ordered RhIn0.2Al0.8(110) surface (#123), 8.4 Å thin film by LDA => work function 4.78 eV